{"formula": "H⁻ production by DEA to gas-phase SiH₃Br with SiH₂Br as the neutral fragment", "xc": "ωB97M-V//ωB97X-D3(BJ)", "remark": "not checked against measurements", "thermochemical threshold energy at 0 K [eV]": 3.11}
{"formula": "gas-phase dissociative ionization e⁻ + SiMe2(SiMe3) → SiMe(SiMe3)⁺ + CH3 + 2 e⁻", "xc": "ωB97M-V//ωB97X-D3(BJ)", "remark": "not checked against measurements", "thermochemical threshold energy at 0 K [eV]": 9.82}
{"formula": "gas-phase dissociative ionization e⁻ + AlMe2(NEtMe) → AlMe(NEtMe) + CH3⁺ + 2 e⁻", "xc": "r²SCAN-D4//ωB97X-D3(BJ)", "remark": "not checked against measurements", "thermochemical threshold energy at 0 K [eV]": 13.43}
{"formula": "the gas-phase ion-pair formation e⁻ + YH2(NH2) → YH(NH2)⁺ + H⁻ + e⁻", "xc": "ωB97M-V//ωB97X-D3(BJ)", "remark": "not checked against measurements", "thermochemical threshold energy at 0 K [eV]": 8.09}
{"formula": "gas-phase dissociative electron attachment e⁻ + Ga(CH2SiMe3)Cl2 → Ga(CH2SiMe3)Cl⁻ + Cl", "xc": "PBE0-D3(BJ)//ωB97X-D3(BJ)", "remark": "not checked against measurements", "thermochemical threshold energy at 0 K [eV]": 2.38}
{"formula": "gas-phase DEA channel Si(OH)₃ + e⁻ → Si(OH)₂ + OH⁻", "xc": "ωB97M-V//ωB97X-D3(BJ)", "remark": "not checked against measurements", "thermochemical threshold energy at 0 K [eV]": 1.51}
{"formula": "the gas-phase ion-pair formation e⁻ + GaH2(NEtMe) → GaH(NEtMe)⁺ + H⁻ + e⁻", "xc": "CCSD(T)//ωB97X-D3(BJ)", "remark": "not checked against measurements", "thermochemical threshold energy at 0 K [eV]": 9.08}
{"formula": "electron-impact cracking of PH₂(OH) gas to PH(OH)⁺ + H + 2e⁻", "xc": "B2GP-PLYP-D3(BJ)//ωB97X-D3(BJ)", "remark": "not checked against measurements", "thermochemical threshold energy at 0 K [eV]": 11.46}
{"formula": "gas-phase ion-pair formation e⁻ + SeMe(vinyl) → Se(vinyl)⁻ + CH3⁺ + e⁻", "xc": "B2GP-PLYP-D3(BJ)//ωB97X-D3(BJ)", "remark": "not checked against measurements", "thermochemical threshold energy at 0 K [eV]": 10.28}
{"formula": "gas-phase dissociative ionization e⁻ + HfF3(NMe2) → HfF3⁺ + NMe2 + 2 e⁻", "xc": "B2GP-PLYP-D3(BJ)//ωB97X-D3(BJ)", "remark": "not checked against measurements", "thermochemical threshold energy at 0 K [eV]": 12.25}
{"formula": "gas-phase dissociative electron attachment e⁻ + AlBr3(SMe2) → AlBr2(SMe2)⁻ + Br", "xc": "ωB97M-V//ωB97X-D3(BJ)", "remark": "not checked against measurements", "thermochemical threshold energy at 0 K [eV]": 2.54}
{"formula": "gas-phase dissociative electron attachment e⁻ + 1-C4H8 → CH3CH2CHCH + H⁻", "case": "parent molecule: 1-butene", "xc": "PBE0-D3(BJ)//ωB97X-D3(BJ)", "remark": "not checked against measurements", "thermochemical threshold energy at 0 K [eV]": 3.99}
{"formula": "gas-phase DEA channel Sn(SiCl₃)Cl₃ + e⁻ → SnCl₃ + SiCl₃⁻", "xc": "PBE0-D3(BJ)//ωB97X-D3(BJ)", "remark": "not checked against measurements", "thermochemical threshold energy at 0 K [eV]": -0.28}
{"formula": "the gas-phase dissociative electron attachment e⁻ + SnH2(NH2) → SnH(NH2) + H⁻", "xc": "CCSD(T)//ωB97X-D3(BJ)", "remark": "not checked against measurements", "thermochemical threshold energy at 0 K [eV]": 0.72}
{"formula": "gas-phase dissociative ionization e⁻ + CF3C≡CF → CF3CC⁺ (rearranged) + F + 2 e⁻", "case": "parent molecule: tetrafluoropropyne", "xc": "CCSD(T)//ωB97X-D3(BJ)", "thermochemical threshold energy at 0 K [eV]": 15.73}
{"formula": "H⁻ production by DEA to gas-phase BH₃(OH₂) with BH₂(OH₂) as the neutral fragment", "xc": "CCSD(T)//ωB97X-D3(BJ)", "remark": "not checked against measurements", "thermochemical threshold energy at 0 K [eV]": 3.66}